Calculated properties

[HISS + one-dimensional multiphonon theory with HSE06 coupling] wurtzite ZnO (P63mc), vacancy of Zn, net spin 2 μB at charge 0 and 1 μB at charge -1 (remark: from an extrapolated curve; near or past the s-wave limit, so it only shows fast capture; such values missed their lab check badly, and real capture can be far faster): direct multiphonon capture cross-section at 300 K (hole capture at charge -1) = 2.1e-13 cm²
[DD-r²SCAN + one-dimensional multiphonon theory with HSE06 coupling] bixbyite In2O3 (Ia-3), Li on In's site, on the In site with 6 O neighbours at a mean 2.19 Å, net spin 1 μB at charge +1 and 0 μB at charge 0 (remark: the same atoms are lower as another defect; the carrier changes its orbital on the way; the host also self-traps holes; from an extrapolated curve; near or past the s-wave limit, so it only shows fast capture; depends on where the coupling is taken; such values missed their lab check badly, and real capture can be far faster): direct multiphonon capture cross-section at 300 K (hole capture at charge 0) = 2e-14 cm²
[r²SCAN + one-dimensional multiphonon theory with HSE06 coupling] monoclinic hafnium oxide, C interstitial defect (Cᵢ), net spin moment: 1 μB for charge +3, 0 μB for charge +2, metastable defect configuration for charge +2 (remark: one charge is never the lowest (negative U); the host also self-traps holes; the repulsion is overstated; depends on where the coupling is taken; such values missed their lab check badly, and real capture can be far faster): direct multiphonon capture cross-section at 300 K (hole capture at charge +2) = 1e-19 cm²
[r²SCAN + one-dimensional multiphonon theory with HSE06 coupling] monoclinic gallium oxide, vacancy–H defect pair (V_O–Hᵢ), O site type: 3 × Ga at mean 1.91 Å, spin polarization 0 μB at q = +3 and 1 μB at q = +2, metastable minimum used for q = +3 (remark: it has rearranged away from the named sites; one charge is never the lowest (negative U); the pair isn't bound at some charges; one vibration describes it poorly; from an extrapolated curve; near or past the s-wave limit, so it only shows fast capture; such values missed their lab check badly, and real capture can be far faster): direct multiphonon capture cross-section at 300 K (electron capture at charge +3) = 1.4e-11 cm²
[DD-r²SCAN + one-dimensional multiphonon theory with HSE06 coupling] silicon (Si), Pt on a lattice site (Pt_Si), spin-polarized, total moment 0 μB at charge state 0 and 1 μB at charge state -1 (remark: the spin is unsure; the carrier changes its orbital on the way; from an extrapolated curve; such values missed their lab check badly, and real capture can be far faster): direct multiphonon capture cross-section at 300 K (electron capture at charge 0) = 1.9e-16 cm²
[r²SCAN + one-dimensional multiphonon theory with HSE06 coupling] IGZO (InGaZnO₄) (P2/m), Sn–vacancy defect pair (Sn_Ga–V_O), cations ordered, O site, first shell of 2 Ga + 2 Zn with mean distance 1.99 Å, m_tot = 0 μB at q = +3 and 1 μB at q = +2, metastable (not lowest-energy) state at q = +3 (remark: one charge is never the lowest (negative U); the pair isn't bound at some charges; one charge would lose its carrier to a band; the carrier changes its orbital on the way; from an extrapolated curve; near or past the s-wave limit, so it only shows fast capture; such values missed their lab check badly, and real capture can be far faster): direct multiphonon capture cross-section at 300 K (electron capture at charge +3) = 9.3e-13 cm²
[HSE06 + one-dimensional multiphonon theory] β-silicon nitride, Sb dopant on a N site (Sb_N), N site type: 3 × Si at mean 1.74 Å, spin polarization 1 μB at q = -1 and 0 μB at q = -2, metastable minimum used for q = -2 (remark: it has rearranged away from the named sites; one charge is never the lowest (negative U); such values missed their lab check badly, and real capture can be far faster): direct multiphonon capture cross-section at 300 K (electron capture at charge -1) = 9.9e-17 cm², direct multiphonon capture cross-section at 150 K (electron capture at charge -1) = 1.6e-17 cm², direct multiphonon capture cross-section at 450 K (electron capture at charge -1) = 2.1e-16 cm², direct multiphonon capture coefficient at 300 K (electron capture at charge -1) = 1.4e-09 cm³/s, activation energy of the capture cross-section near 300 K (electron capture at charge -1) = 0.05 eV
[DD-r²SCAN + one-dimensional multiphonon theory with HSE06 coupling] gallium nitride (GaN), Sn–vacancy defect pair (Sn_Ga–V_Ga), spin-polarized, total moment 2 μB at charge state 0 and 1 μB at charge state -1 (remark: from an extrapolated curve; other routes probably dominate; such values missed their lab check badly, and real capture can be far faster): direct multiphonon capture cross-section at 300 K (electron capture at charge 0) = 1.2e-23 cm², direct multiphonon capture cross-section at 300 K (hole capture at charge -1) = 2.4e-19 cm²
[HISS + one-dimensional multiphonon theory with HSE06 coupling] alpha-alumina (R3̄c), Ru interstitial defect (Ruᵢ), spin-polarized, total moment 0 μB at charge state +2 and 1 μB at charge state +1 (remark: from an extrapolated curve; depends on where the coupling is taken; such values missed their lab check badly, and real capture can be far faster): direct multiphonon capture cross-section at 300 K (electron capture at charge +2) = 4.4e-16 cm²
[DD-r²SCAN + one-dimensional multiphonon theory with HSE06 coupling] aluminum nitride (AlN), Si dopant on a N site (Si_N), spin-polarized, total moment 2 μB at charge state +3 and 3 μB at charge state +2 (remark: one charge is never the lowest (negative U); the spin is unsure; one vibration describes it poorly; the repulsion is overstated; such values missed their lab check badly, and real capture can be far faster): direct multiphonon capture cross-section at 300 K (hole capture at charge +2) = 1e-19 cm²
[HISS + one-dimensional multiphonon theory with HSE06 coupling] 4H-silicon carbide, Co interstitial defect (Coᵢ), spin-polarized, total moment 1 μB at charge state 0 and 0 μB at charge state -1 (remark: one charge is never the lowest (negative U); other routes probably dominate; such values missed their lab check badly, and real capture can be far faster): direct multiphonon capture cross-section at 300 K (electron capture at charge 0) = 3.6e-18 cm²
[HISS + one-dimensional multiphonon theory with HSE06 coupling] monoclinic zirconia, Ca dopant on a Zr site (Ca_Zr), spin-polarized, total moment 1 μB at charge state -1 and 0 μB at charge state -2 (remark: one charge is never the lowest (negative U); the host also self-traps holes; from an extrapolated curve; near or past the s-wave limit, so it only shows fast capture; such values missed their lab check badly, and real capture can be far faster): direct multiphonon capture cross-section at 300 K (hole capture at charge -2) = 2.7e-12 cm²
[HSE06 + one-dimensional multiphonon theory] alpha-quartz silica (P3₂21), O-site vacancy (V_O), net spin moment: 1 μB for charge +1, 0 μB for charge 0, metastable defect configuration for charge +1 (remark: one charge is never the lowest (negative U); such values missed their lab check badly, and real capture can be far faster): direct multiphonon capture cross-section at 300 K (hole capture at charge 0) = 9.5e-16 cm², direct multiphonon capture cross-section at 150 K (hole capture at charge 0) = 1.4e-15 cm², direct multiphonon capture cross-section at 450 K (hole capture at charge 0) = 7.1e-16 cm², direct multiphonon capture coefficient at 300 K (hole capture at charge 0) = 5.4e-09 cm³/s, activation energy of the capture cross-section near 300 K (hole capture at charge 0) = -0.02 eV
[HSE06 + one-dimensional multiphonon theory] gallium phosphide (GaP), Ru dopant on a Ga site (Ru_Ga), spin-polarized, total moment 0 μB at charge state +1 and 1 μB at charge state 0 (remark: other routes probably dominate; such values missed their lab check badly, and real capture can be far faster): direct multiphonon capture cross-section at 300 K (hole capture at charge 0) = 5.8e-21 cm², direct multiphonon capture cross-section at 150 K (hole capture at charge 0) = 9.3e-23 cm², direct multiphonon capture cross-section at 450 K (hole capture at charge 0) = 1.2e-19 cm², direct multiphonon capture coefficient at 300 K (hole capture at charge 0) = 8.3e-14 cm³/s, activation energy of the capture cross-section near 300 K (hole capture at charge 0) = 0.19 eV
[r²SCAN + one-dimensional multiphonon theory with HSE06 coupling] CuAu-I ordered In₀.₅Ga₀.₅As (P4̄m2), Ga-site vacancy (V_Ga), spin-polarized, total moment 1 μB at charge state -2 and 0 μB at charge state -3 (remark: one charge would lose its carrier to a band; from an extrapolated curve; other routes probably dominate; such values missed their lab check badly, and real capture can be far faster): direct multiphonon capture cross-section at 300 K (hole capture at charge -3) = 1.8e-17 cm²